At the HSE06 ΔSCF on r²SCAN+rVV10 geometries level, an O atom (bonded to C, and to Hf of the surface) of intact adsorbed CO2 on F-terminated monoclinic HfO2(001) (7.6 bridging F/nm²) (coverage 0.95 per nm²) (remark: not checked against measurements; one of several forms of this termination; the surface is metastable, as it has a lower form) shows an O 1s core-level shift (CLS) from the line of O bound to C in gas-phase CO2 of -0.29 eV.
At the HSE06 ΔSCF level, an O atom (bonded to 4 Hf at 2.05 to 2.30 Å; 2.5 Å from the defect's centre; 3.4 Å into the amorphous HfO2 from the interface) at an O vacancy (charge +2; 2.7 Å into the amorphous HfO2 from the interface) in a stack of HfO2-covered Si(001) (remark: atoms' shifts narrowly missed their lab check; one small model of the interface; includes a wider rearrangement of the stack; atoms move off their sites) shows a ΔBE (O 1s, same atom, with defect minus without) of 0.76 eV.
According to LAK ΔSCF on r²SCAN geometries, an O atom (of a hydroxyl; neighbours In at 2.11 Å (which has 6 O), In at 2.25 Å (5 O), In at 2.26 Å (6 O); H at 0.982 Å; 0.98 Å from the defect) at interstitial H (charge -1; as a hydroxyl; nearest metals Zn at 2.2 Å, In at 2.3 Å, In at 2.6 Å, In at 2.8 Å and In at 3.4 Å) in amorphous In-Zn-O with In:Zn = 5:1 (remark: a learned potential made the glass; it may ionize in a larger cell; metals trap two of the electrons, and in HSE06 such forms are almost never as stable as charge +1; without the cell's charged background, about 0.2 eV higher per unit of positive charge) has a core-electron binding energy shift ΔCEBE of O 1s from the O mean in the defect-free film of 1.53 eV.
At the HSE06 ΔSCF on r²SCAN geometries level, an O atom (neighbours Ga at 1.94 Å (which has 4 O), Zn at 1.96 Å (4 O), Zn at 1.97 Å (4 O), Zn at 2.01 Å (3 O); 2.57 Å from the defect) at an O vacancy (charge +2; the missing O was bonded to 4 Zn; nearest metals Zn at 2.4 Å, Zn at 2.8 Å, Zn at 3.0 Å, Zn at 3.1 Å and Ga at 3.6 Å) in amorphous InGaZnO_x (In/Ga/Zn molar ratio 1/3/6) (remark: not checked against measurements; a learned potential made the glass; includes a lasting rearrangement of the glass; without the cell's charged background, about 0.2 eV higher per unit of positive charge) shows a core-electron binding energy shift ΔCEBE of O 1s from the O mean in the defect-free film of 0.85 eV.
At the PBEsol ΔSCF on HSE06 geometries level, an O atom (bonded to 3 In at 2.04 to 2.11 Å; 2.9 Å from the defect's centre; 3.2 Å into the amorphous In2O3 from the interface) at an In vacancy with added 3 H (charge 0; 3.4 Å into the amorphous In2O3 from the interface) in a stack of bilayer of a-HfO2 on top of a-In2O3 (remark: atoms' shifts narrowly missed their lab check; one small model of the interface; includes a wider rearrangement of the stack) shows an O 1s core-electron binding energy shift (ΔCEBE), zeroed at the interior average of the amorphous In2O3 film without the defect of -0.33 eV, an initial-state contribution to the O 1s core-level shift relative to the mean line position inside defect-free amorphous In2O3 of -0.46 eV and a screening contribution to the O 1s binding-energy shift with respect to the average inside the a-In2O3 without the defect of 0.13 eV.
At the PBEsol ΔSCF on r²SCAN+rVV10 geometries level, an O atom (in C4CrO4; bonded to C, and to Rh of the surface; one of 2 alike) of reacted Cr(CO)6 (split into C4CrO4 (on Rh) and 2 × CO (on Rh)) on uncovered (111) face of rhodium (coverage 1.01 per nm²) (remark: not checked against measurements; other products may be lower) shows an O 1s BE shift (after adding the work function of the surface without adsorbates, reference: O attached to C in Cr(CO)6 vapor) of -3.49 eV.
At the r²SCAN ΔSCF level, the germanium-yttrium pair (Ge_Zr–Y_Zr) in monoclinic ZrO2 in P2_1/c (charge -1, atom: O with 1 Ge at 1.85 Å, 1 Zr at 2.15 Å and 1 Y at 2.29 Å, 1.8 Å from the defect) (remark: such values missed their lab check) shows an O 1s binding energy shift with respect to the corresponding site in the pristine bulk of -0.16 eV, an O 1s BE shift referenced to the mean over O sites in the pristine host of -0.38 eV, an initial-state contribution to the O 1s core-level shift relative to the same site in the perfect crystal of -0.26 eV and a final-state contribution to the O 1s core-level shift relative to the same site in the perfect crystal of 0.10 eV.
According to r²SCAN ΔSCF, an O atom (bonded to 2 Hf at 2.12 to 2.26 Å and 2 Zr at 2.17 to 2.23 Å; 3.6 Å from the defect's centre; 4.1 Å into the orthorhombic Hf0.5Zr0.5O2 from the electrode's outer plane that the polarization points towards) at interstitial H (1.4 Å outside the electrode's outer plane that the polarization points towards) in a stack of W(001)/orthorhombic Hf0.5Zr0.5O2/W(001) stack (remark: atoms' shifts narrowly missed their lab check; one small model of the interface) has a ΔBE (O 1s, same atom, with defect minus without) of 0.06 eV.
At the PBEsol ΔSCF on HSE06 geometries level, an O atom (bonded to 1 Hf at 1.93 Å and 1 Zr at 1.99 Å with an angle of 102°; 2.4 Å from the defect's centre; 0.2 Å into the amorphous SiO2 from the SiO2/Hf0.5Zr0.5O2 interface nearest the channel's lower face) at interstitial H (charge -1; 2.2 Å into the amorphous SiO2 from the SiO2/Hf0.5Zr0.5O2 interface nearest the channel's lower face) in a stack of Hf0.5Zr0.5O2/SiO2 (IL)/Si(001) (remark: atoms' shifts narrowly missed their lab check; one small model of the interface) shows a ΔBE (O 1s, same atom, with defect minus without) of -1.96 eV, an initial-state contribution to the O 1s core-level shift relative to the same atom without the defect of -1.35 eV and a final-state relaxation contribution to the O 1s BE shift vs. the same atom with no defect of -0.61 eV.
At the r²SCAN ΔSCF level, a rhenium substitutional on aluminum in corundum (Al2O3) (charge +4, atom: O with 1 Re at 1.82 Å and 3 Al at 1.96 to 2.21 Å, 1.8 Å from the defect) (remark: such values missed their lab check; less sure, as charge may have moved towards the hole) shows a ΔEB(O 1s) relative to the perfect crystal of 2.76 eV and a final-state relaxation contribution to the O 1s BE shift from the perfect-lattice value of -1.51 eV.
According to HSE06 ΔSCF, an O atom (bonded to 2 Si at 1.67 to 1.71 Å and 1 Hf at 2.44 Å; 3.2 Å from the defect's centre; 1.5 Å into the amorphous SiO2 from the interface) at interstitial H (charge +1; 0.1 Å into the amorphous SiO2 from the interface) in a stack of bilayer of a-HfO2 on top of a-SiO2 (remark: atoms' shifts narrowly missed their lab check; one small model of the interface; includes this model's interface dipole) has an O 1s core-electron binding energy shift (ΔCEBE), zeroed at the interior average of the amorphous HfO2 film without the defect of 2.66 eV.
According to HSE06 ΔSCF, an O atom (bonded to 2 Si at 1.60 to 1.65 Å with an angle of 154°; 2.5 Å from the defect's centre; at the Si/SiO2 interface at the channel's upper face) at interstitial H (charge +1; 0.9 Å into the Si from the Si/SiO2 interface at the channel's upper face) in a stack of HfO2/SiO2 on Si(001) (remark: atoms' shifts narrowly missed their lab check; one small model of the interface) has an O 1s binding energy shift with respect to the average peak position within the amorphous SiO2 on top of the channel without the defect of -0.06 eV.